Simulation summary

With RPBE, we obtain for a single W adatom on the Mo(110) surface whose outermost layer is one-quarter Pd (remark: not checked against measurements; the added element's arrangement is assumed) a hopping diffusion barrier in the easiest direction of 1.346 eV and a barrier for exchange with a surface atom of 0.838 eV. With HSE06, we obtain for N substituting for O, with F added, near the a-SiO2/a-InGaZnO4 interface (in the amorphous InGaZnO4, 1.3 Å away from interface 1) (remark: one site in one model; its depth differs with its charge; not checked against measurements) a binding energy (positive if bound) relative to a free F atom (charge -1 before and after) of 2.89 eV and a binding energy (positive if bound) relative to a free F atom (Fermi level at the CBM of amorphous InGaZnO4) of 3.05 eV. With r²SCAN + T-matrix and Boltzmann transport, we obtain for a Mo substitutional on Zn in ZnO (q = +3, S = 1/2, n_def = 1 × 10²⁰ cm⁻³, no scattering by free electrons or holes) (remark: this method missed its lab check on dopants that give free carriers; the defect's scattering is probably a little low; leaves out scattering by the defect's spin or reorientation; the longest shear waves are probably too slow) a mean phonon-defect scattering rate (0.5 THz) of 0.17 ns⁻¹ and a mean phonon-defect scattering rate (1 THz) of 4.1 ns⁻¹. With r²SCAN, we obtain for sodium at the coincidence-lattice interface between the (001) faces of Mo and TiN (lowest-energy site, one solute atom per 0.79 nm², 8:9 surface unit cell match, twist angle 45°, TiN strain -0.7% and -0.7%) (remark: an idealized interface, with no sites tried inside the TiN) a shortest Na-Ti distance from the solute of 2.53 Å, a shortest Na-Mo distance from the solute of 2.88 Å, a shortest Na-N distance from the solute of 3.01 Å, a Bader charge of the Na solute of 0.72 e, a Hirshfeld magnetic moment of the Na solute of 0.00 μB and a Voronoi volume of the Na solute of 17.8 Å³. With HSE06-D3(BJ)//r²SCAN+rVV10, we obtain for the reaction Al(DME)* + 3 F* → Al vacancy + AlF3(DME)(g) (DME = 1,2-dimethoxyethane) at a top Al atom (originally bonded to 3 F and 3 O) on surface-fluorinated α-Al2O3(0001), 10.2 F nm⁻² (with surface reconstruction, 1.37 nm² surface cell) (remark: not checked against measurements; a state may be metastable; the surface has many rebuilt forms, and lower ones may exist) a desorption energy of the etch product of 5.33 eV. Calculations on Ca/Zr co-substituted GaN in the layered hexagonal phase, kept flat, with cation-site fractions of 16.7% and 16.7%, respectively (epitaxially strained to the (0001) plane of the wurtzite phase at +2% biaxial strain, single Ga32Ca8Zr8N48 SQS) with r²SCAN+rVV10 (remark: not checked against measurements) yield an energy relative to the wurtzite film of 244.3 meV per formula unit. Calculations on antisite Ga on the As sublattice complexed with an O substitutional on As in GaAs (defect charge +1, C1 point symmetry) with r²SCAN (remark: the ground state's spin is unsure; the cell may be too small) yield a mean distance from O to 3 Ga neighbours (for the defect's O, 64-site cell, one k-point) of 1.995 Å and a net spin moment of 0 μB. Calculations on an I atom (bonded to Ge of the surface) of reacted SiH2I2 (split into H3IO2Si (with H2O2 from the slab, with no bond to the surface), H (on Ge) and I (on Ge)) on (OH + H)/Ge(100)-(2×1) (one pair per dimer, all OH on one side of the row) (adsorbate coverage of 0.78 per nm²) with PBEsol ΔSCF on r²SCAN+rVV10 geometries (remark: not checked against measurements; other products may be lower) yield a core-level I 3d5/2 binding-energy shift (relative to I bonded to Si in gaseous SiH2I2) of -2.33 eV. Calculations on the etch step *La + *OH + HF(g) → *La-F + H2O(g) (HF turning OH into H2O; once the site has reacted with 1 HF) on bare hexagonal La2O3(0001) (1.20 nm² cell) with rev-vdW-DF2//r²SCAN+rVV10 (remark: not checked against measurements) yield a reaction energy (from the separated reactants to the separated products) of -0.69 eV. Calculations on Cr on Sn's site in rutile SnO2 (P42/mnm) (charge +2, spin 1, about C2v symmetry) with HSE06 yield a net spin on all the Cr atoms of 1.19 electrons, a net spin on all the O atoms of 0.79 electrons and a net spin on all the Sn atoms of 0.02 electrons. Calculations on an O atom (in OH; bonded to H, and to Ga of the surface) of reacted H2O (split into OH (on Ga) and H (on N)) on bare GaN(10-10) (coverage 1.01 per nm²) with HSE06 ΔSCF on r²SCAN+rVV10 geometries (remark: its lab check passed, but had no case like this; other products may be lower) yield a core-level O 1s binding energy (from the vacuum level of the adsorbate-free surface, calibrated to one measured line) of 535.44 eV. Calculations on Sc on Hf's site next to Y on Hf's site in HfZrO4 (Pc) (polar orthorhombic phase, Hf and Zr in alternate (001) planes, charge -1, spin 1/2, about C1 symmetry, nucleus: O with 2 Hf at 2.05 to 2.13 Å and 1 Zr at 2.17 Å, 4.96 Å from the atom with the most spin) with r²SCAN on HSE06 geometries (remark: this charge is never the stable one; in a test radical the isotropic part was over 25% off the all-electron value) yield an isotropic ¹⁷O hyperfine coupling a of -6.37 MHz and an axial ¹⁷O hyperfine coupling b (A∥ = a + 2b) of -6.42 MHz. Calculations on the etch step (*N)2(*NH)SiH + HCl(g) → (*N)2(*NH)SiCl + H2(g) (HCl replacing H) on β-Si3N4(0001) with 6.0 Si-H and 6.0 NH per nm² (1.50 nm² slab model) with RPBE//r²SCAN+rVV10 (remark: r2SCAN+rVV10 missed its lab check on barriers) yield an activation barrier (from the adsorbed state) of 1.58 eV, a transition-state energy (relative to the separated reactants) of 1.52 eV and a reverse barrier (from the adsorbed products) of 2.11 eV. Calculations on the cleavage of the Si(OH)2-O Si-O bond in ring Si(OH)2O(SiH2O) (strained-SiO2 cluster model) by HF in the presence of H3PO4, in water (3 additional explicit water molecules, 1 M preassociated etchant, associative pathway) with ωB97M-V/SMD//B3LYP-D4 (remark: this method missed its lab check) yield a Gibbs energy barrier at 25 °C (largest rise from the reactants or any minimum reached first) of 22.3 kJ/mol and a log10 of the Eyring rate per bond in s⁻¹ (25 °C, 1 mol/L of preassociated etchant) of 8.9. With HSE06 on r²SCAN geometries, we obtain for an O atom (bonded to 3 In; 3.74 Å from the defect) at interstitial H (charge -1; as H on metal; nearest metals Zn at 1.9 Å, In at 1.9 Å, Zn at 1.9 Å, Zn at 3.2 Å and Zn at 3.2 Å) in amorphous ternary oxide containing indium and zinc in a mole ratio of 1 to 2 (remark: such values missed their lab check; a learned potential made the glass; usually not the lowest form at this charge; includes a lasting rearrangement of the glass) a quadrupole coupling C_Q of ¹⁷O of 4.53 MHz. Calculations on the reactant complex of the gas-phase protolysis Ir(acac)(cod) + HCOOH → Ir(HCOO)(cod) + Hacac (singlet; Hacac: acetylacetone (enol), acac: acetylacetonate, cod: 1,5-cyclooctadiene) with ωB97X-D3(BJ) yield a H-O distance (bond that the reaction forms) of 1.71 Å and a H-O Mayer bond order (bond that the reaction forms) of 0.06. With HSE06 on r²SCAN geometries, we obtain for an O atom (bonded to 2 Ga and 1 Zn; 1.81 Å from the defect) at an O vacancy with one H 4.1 Å away (charge -1; as H on metal; the missing O was bonded to 2 Ga and 1 Zn; the metals nearest to the vacant site are Zn at 1.3 Å, Ga at 1.4 Å, Ga at 2.5 Å, Ga at 3.3 Å and Ga at 3.7 Å) in amorphous ternary oxide containing gallium and zinc in a mole ratio of 2 to 1 (remark: such values missed their lab check; a learned potential made the glass; metals trap two of the electrons; includes a lasting rearrangement of the glass) a quadrupole coupling C_Q of ¹⁷O of 5.17 MHz. With harmonic transition-state theory on rev-vdW-DF2, we obtain for the reaction Al(CH3)* → Al* + CH3* on Al-terminated Al3Ti(110) precovered with 5.7 Al(CH3) per nm² (lateral cell area: 1.4 nm²) (remark: this method missed its lab check on clean surfaces' barriers; the layer has a lower arrangement that the search missed; the barrier may be too high, as the path starts above the reactants' lowest state; the saddle has no imaginary mode on a rigid slab; the search may have missed a lower arrangement of the layer) a log10 of the forward rate constant in s⁻¹ (200 °C) of 5.1, a log10 of the forward rate constant in s⁻¹ (300 °C) of 6.3 and a log10 of the forward rate constant in s⁻¹ (400 °C) of 7.2. Calculations on the aqueous cleavage of the Ge-Si bond of Ge(OH)2-Si on an edge of a ten-atom cage cut from silicon and capped with H, as on a (100) face, with Si elsewhere (a cluster model of SiGe) by F⁻ (3 additional explicit water molecules, 1 M etchant, associative mechanism) with ωB97M-V/C-PCM//B3LYP-D4 (remark: this method missed its lab check; the change with temperature is unreliable; ωB97M-V's barriers for Ge and SiGe are far above those from measured etch rates) yield a log10 of the Eyring rate per bond in s⁻¹ (80 °C, 1 mol/L of etchant) of -4.7. Calculations on vacancy-mediated migration of vanadium in Ta2AlC (P63/mmc, hexagonal) (occupying the Al lattice site, associated with a missing Al atom) with RPBE on r²SCAN geometries yield a magnetic moment of V (in the lowest state) of 0 μB. Calculations on a surface Ti atom (bonded to 9 Ti, and to 2 Cl of the adsorbate; 0.2 Å above the adsorbate-free surface's top heavy atom) beside reacted HfCl4 (split into Cl2Hf (on Ti) and 2 × Cl (on Ti)) on clean Ti(0001) (adsorbate coverage of 0.84 per nm²) with PBEsol ΔSCF on r²SCAN+rVV10 geometries (remark: its lab check passed, but had no case like this; other products may be lower) yield a core-level Ti 2p3/2 binding energy (from the Fermi level, calibrated to one measured line) of 453.85 eV and a core-level Ti 2p3/2 binding-energy shift (relative to the substrate's own line) of 0.12 eV. With r²SCAN ΔSCF on HSE06 geometries, we obtain for a Si atom (bonded to 3 O at 1.71 Å and 1 Hf at 3.13 Å; 1.3 Å from the defect's centre; 1.6 Å into the amorphous SiO2 from the Si/SiO2 interface at the channel's upper face) at an O vacancy (charge 0; 2.2 Å into the amorphous SiO2 from the SiO2/HfO2 interface nearest the channel's upper face) in a stack of HfO2 on Si(110) with an interfacial SiO2 layer (remark: atoms' shifts narrowly missed their lab check; one small model of the interface; the frozen core made Si's shifts 12% too large in test molecules; includes this model's interface dipole) a core-level Si 2p binding-energy shift (relative to the mean line inside the Si without the defect) of 1.60 eV. With transition-state theory with Eckart tunneling on PBE0-D3(BJ)//ωB97X-D3(BJ) (ωB97X-V for some structures), we obtain for the gas-phase reaction WHCl4 + H2 → WH2Cl3 + HCl (remark: the same calculation in ωB97M-V missed its lab check on rates; strong spin-orbit coupling is left out) a log10 of the rate constant in cm³ molecule⁻¹ s⁻¹ (100 °C, high-pressure limit) of -23.4, a log10 of the rate constant in cm³ molecule⁻¹ s⁻¹ (200 °C, high-pressure limit) of -21.0, a log10 of the rate constant in cm³ molecule⁻¹ s⁻¹ (300 °C, high-pressure limit) of -19.4 and a log10 of the rate constant in cm³ molecule⁻¹ s⁻¹ (400 °C, high-pressure limit) of -18.3. With harmonic transition-state theory on r²SCAN+rVV10//rev-vdW-DF2, we obtain for the elementary step RuF5* → RuF4* + F* on Zn-covered Ru(0001) with 15.7 preadsorbed Zn atoms per nm² (lateral cell area: 1.02 nm²) (remark: the same calculation in rev-vdW-DF2 missed its lab check on clean surfaces' barriers; an adsorbed state may be short-lived; it may split as it lands; may be too fast, as any rise to the separated fragments isn't counted) a log10 of the forward rate constant in s⁻¹ (200 °C) of 9.2, a log10 of the forward rate constant in s⁻¹ (300 °C) of 9.6 and a log10 of the forward rate constant in s⁻¹ (400 °C) of 9.9. With TASK on r²SCAN geometries, we obtain for heavily tin-doped InN (P63mc, 6.25% of the indium replaced, 2.0×10²¹ dopant atoms/cm³) (regularly spaced neutral dopants, constrained to the pristine r2SCAN cell, no SO coupling) (remark: not checked against measurements) a number of free electrons per dopant of 1. With r²SCAN+rVV10 + transition-state theory with a kT/h prefactor, we obtain for an O3≡Si• dangling bond near the SiO2/Si0.5Ge0.5(001) interface, with the Si0.5Ge0.5 pseudomorphically strained to Si (3.6 Å into the amorphous SiO2 from interface 2, total charge 0, reaction: Si-H + NH3 → Si-NH2 + H2) (remark: one path at one site in one model; the products have a lower arrangement; not checked against measurements) a log10 of the zero-point-corrected reverse rate per second (at 125 °C) of -8.3 and a log10 of the zero-point-corrected reverse rate per second (at 400 °C) of 0.6. With DD-PBE0 on HSE06 geometries, we obtain for Cl on C's site next to Sc on Si's site in 4H-SiC (P63mc) (4H polytype, charge -1, spin 1/2, on the hexagonal site of C and the quasi-cubic site of Si, about C1 symmetry, nucleus: Sc with 3 C at 2.06 to 2.14 Å and 1 Cl at 2.33 Å, part of the defect, 3.7 Å from the atom with the most spin) (remark: not checked against measurements) a quadrupole coupling eQVzz/h of ⁴⁵Sc of -29.6 MHz. Calculations on the gas-phase oxidative addition RhCp(CO) + HF → RhHCpF(CO) with CCSD(T)//ωB97X-D3(BJ) (remark: the same calculation in ωB97M-V missed its lab check on transition metals' reaction enthalpies) yield a reaction enthalpy at 298 K of -61.9 kJ/mol. With PBEsol ΔSCF on r²SCAN+rVV10 geometries, we obtain for a Si atom (bonded to C and 3 Cl) of intact adsorbed SiMeCl3 on clean Rh(111) (adsorbate coverage of 1.01 per nm²) (remark: its lab check passed, but had no case like this; at best metastable, as a reacted form is lower) a core-level Si 2p3/2 binding energy (from the Fermi level, calibrated to one measured line) of 102.56 eV. Calculations on Al on Y's site next to Ca on Y's site in cubic Y2O3 (Ia-3) (charge -1, C1 symmetry, atom: the defect's Al, with 4 O as neighbours) with HSE06 at r²SCAN's lattice yield a single-atom (Einstein) wavenumber (stiffest axis, with all other atoms held) of 441 cm-1. Calculations on the ligand transfer F* + AlCl3 → Cl* + AlFCl2, which hands Cl to a top Al atom (originally bonded to 4 F and 2 O) on non-crystalline AlOF (A = 1.39 nm² per surface cell) with r²SCAN+rVV10 (remark: not checked against measurements; one site of one small amorphous model; the starting site has a lower form) yield an adsorption energy before reaction (negative if bound) of -1.82 eV, a reaction energy (from the separated reactants to the separated products) of 0.10 eV, a reaction energy (from the separated reactants to the adsorbed products, before desorption) of -1.68 eV and a desorption energy of the gaseous product of 1.79 eV. Calculations on H_i in a-In-Sn-Zn-O (In:Sn:Zn = 3:1:2) with HISS (remark: a learned potential made the glass; not checked against measurements; leaves out levels buried in the valence band; some of its traps are shallow in r2SCAN, and may ionise in a larger cell) yield a standard deviation over sites of the filled Kohn-Sham defect level (charge -1, as a hydroxyl beside two trapped electrons) of 0.39 eV.